Task: estimate the PET-OMAD-S (machine-learned potential) result for neutral W on the Se site in NbWS3Se in P3m1, No. 156 (24-atom simulation cell, with respect to the elemental phases) (remark: doubtful: it includes the strain energy of another functional's geometry).
Answer: E_form 4.27 eV

Q: What does SCC-DFTB (tight binding) give for a neutral Ag vacancy in face-centered cubic Ag (27-atom simulation cell, with respect to the elemental phases)?
A: The E_form is 1.35 eV.
Measurements on Ag (Fm-3m) find a vacancy formation energy of 1.1 eV (average of experimental values).

Task: estimate the PET-OMat-S (machine-learned potential) result for neutral Si on the C site (3-fold site) in TaSiC2 in P6_3mc, No. 186 (32-atom simulation cell, with respect to the elemental phases).
Answer: E_form 1.46 eV

Task: estimate the r2SCAN result for a neutral N vacancy (site 1 of 2) in Zr4CN3 in Pmmm, No. 47 (32-atom simulation cell, with respect to the elemental phases).
Answer: E_form 3.49 eV

Q: What does PBE+D3(BJ) give for a neutral Bi vacancy (site 2 of 3) in Bi3SbSTe5 in P1 (30-atom cell, from the pure elements)?
A: The E_form is 1.93 eV.

Q: What does r2SCAN give for a neutral F interstitial in Mg4PbP2As2 in P4/mmm (36-atom cell, from the pure elements)?
A: The E_form is -2.74 eV.

Task: estimate the AM05 result for a neutral Si vacancy (site 3 of 5) in Co3Ni2Si10 in C2/m (45-atom cell, from the pure elements) (remark: doubtful: it includes the strain energy of another functional's geometry).
Answer: E_form 1.93 eV

Q: What does PBE+D3(BJ) give for a neutral O vacancy (site 2 of 2) in ordered Ge0.5Si0.5O2 in C222_1, No. 20 (24-atom simulation cell, with respect to the elemental phases)?
A: The E_form is 3.78 eV.